CaAs₂S₄ [R3̄m] was studied in r2SCAN+D3(BJ), where its enthalpy of formation equals -0.74 eV atom⁻¹. Within PBEsol, PtBiTe [Pmn21] (+0.8% uniaxial strain along [001]) is found to have a lowest optical phonon frequency at Γ (imaginary shown as negative) of 51.80 1/cm.